First-principles data

Within GGA-PBEsol, In4TeSeS2 (Pm, #6) (-2.25% (001) biaxial strain) is found to have a volume of 25.1 Å³ per atom.
RbAsF6 (R-3, #148) (uniaxially strained by -2.4% along [0001]) was studied in GGA-PBE, where its electron effective mass equals 1.09 electron masses.
Measurements on Cu2Se (cubic C1, Fm-3m) find a density of 6.84 g/cm³. Cu2Se (Cmcm, #63) was studied in r²SCAN, where its density equals 6.397 g/cm³, its mean distance to the nearest neighbour equals 2.326 Å, its lattice constant a equals 4.027 Å, its lattice constant b equals 7.465 Å, its lattice constant c equals 7.117 Å and its mean distance from the Se site to its 5 nearest neighbours equals 2.361 Å.
Within GGA-PBEsol, TaNb2AsO10 (Pm) (at 12 GPa) is found to have a volume of 12.5 Å³ per atom.
Within PBE+D3, LiBaCl3 (Pm-3m, #221) is found to have a volume of 23.1 Å³ per atom.
ordered W0.25Mo0.75S2 (P-6m2, #187) (-2.4% (0001) biaxial strain) was studied in LDA (remark: doubtful: it includes the strain energy of another functional's geometry), where its energy relative to the unstrained cell equals -24.23 meV/atom.
Within GGA-PBE, Mn2Fe3Ni5 (P2/m) (-3% biaxial strain in the (001) plane) (remark: doubtful) is found to have an energy relative to the unstrained cell of 15.46 meV/atom.
SnSiO4 (Cmmm) (+6.75% shear strain between [001] and [010]) was studied in r2SCAN+D3(BJ), where its static dielectric constant equals 13.0.
ScAlO3 (C2/m, #12) (-0.75% (001) biaxial strain) was studied in PET-OMat-S (machine-learned potential), where its energy relative to the unstrained cell equals 1.282 meV/atom and its mean in-plane stress, positive in tension equals -2.573 GPa.
W3Mo5N8 (P-3m1) (-2% uniaxial strain along [1-100]) was studied in r²SCAN, where its density of states within about 0.4 eV of the Fermi level equals 0.347 states/eV per atom, its energy relative to the unstrained cell equals 7.348 meV/atom and its uniaxial stress, positive in tension equals -11.54 GPa.
ordered Sc0.8In0.2N (Immm, #71) was studied in WC, where its theoretical band gap equals 0.51 eV.
Within LAK, CdScAlTe4 (I-4, #82) is found to have a hole mass (harmonic mean over directions) of 1.118 m_e.
MgTi11Si8 (P4/m, #83) was studied in r²SCAN, where its theoretical band gap equals 0.00 eV.
Ta6Ni16Si7 (Fm-3m, #225) was studied in GGA-PBE, where its largest spin moment on one atom equals 0.000 μB.
Within GGA-PBE, O3-NaCrO2 (R-3m) (-3% uniaxial strain along [1-100], other dimensions held) (remark: not the ground state) is found to have a largest spin moment on one atom of 2.693 μB.
Pb2SSe (R-3m) (+4.5% biaxial strain in the (0001) plane) was studied in TPSS, where its energy relative to the unstrained cell equals 23.76 meV/atom and its mean in-plane stress, positive in tension equals 2.916 GPa.